First-principles data

crystal, system, theory, remark, result
α-cristobalite SiO2(101) with 4.9 single silanols per nm², "band of the rock of CH3 bonded to In (the higher in wavenumber of 2 such; 2 modes per cell) at the reacting site after the step Hf-O-H* + InMe3 → Hf-O-InMe2* + CH4 (earlier: HfCl4 binds at O-H and loses Cl as HCl, then H2O replaces the grafted group's Cl with OH, releasing HCl (three times)), 1.6 nm² cell", DFT (PBEsol), such values missed their lab check in r2SCAN+rVV10; noisy force constants; the product may have lower forms, intensity-weighted average harmonic wavenumber 719 cm-1
amorphous HfO2 with a surface OH density of 6.7 nm⁻², "band of the O-H stretch of OH bonded to Hf (one mode per cell) at the reacting site before the step O-H* + MoO2Cl2 → O-MoO2Cl* + HCl, simulation cell of 1.2 nm²", rev-vdW-DF2, "such values missed their lab check in r2SCAN+rVV10; one small patch, and a learned potential made the glass", harmonic frequency ω 3722 cm-1
β-Si3N4(0001) covered with NH2 (6.0 nm⁻²) and NH (6.0 nm⁻²), "band of the C-H stretch of CH bonded to two C and Ru (the higher in wavenumber of 2 such; 2 modes per cell) at the reacting site after the step Ru(chd)(CO)3 → Ru(chd)(CO)2* + CO (chd = 1,3-cyclohexadiene), simulation cell of 1.5 nm²", r2SCAN+rVV10, such values missed their lab check in r2SCAN+rVV10; the product may have lower forms, intensity-weighted average harmonic wavenumber 3170 cm-1; anharmonic frequency (Morse estimate) 3041 cm-1; ν̃_harm with H replaced by ²H 2349 cm-1
bare GaN(10-10) surface, "band of the antisymmetric Ga-N stretch of N bonded to three Ga and Si (the higher in wavenumber of 2 such; one mode per cell) at the reacting site after the step SiMe3(NMe2) → SiMe3* + NMe2*, simulation cell of 1.0 nm²", r2SCAN+rVV10, the product may have lower forms, harmonic frequency ω 595 cm-1
amorphous InGaZnO4 with 6.9 OH per nm², "band of the bend of OH bonded to Ga and In (the higher in wavenumber of 2 such; one mode per cell) at the reacting site after the step O-AlCl2* + H2O → O-AlCl(OH)* + HCl (earlier: AlCl3 monomer binds at O-H and loses Cl as HCl), 1.2 nm² cell", DFT (PBEsol), "such values missed their lab check in r2SCAN+rVV10; one small patch, and a learned potential made the glass; the product may have lower forms", harmonic frequency ω 1112 cm-1
(110)-oriented silicon with hydrogen surface termination outside the reaction site, "band of the bend of SiH bonded to Ge and two Si (2 modes per cell) at the reacting site before the step Br* + H* → HBr(g) (at two bonded surface atoms (Ge-Br and Ge-H)), simulation cell of 1.3 nm²", DFT (PBEsol), -, intensity-weighted average harmonic wavenumber 586 cm-1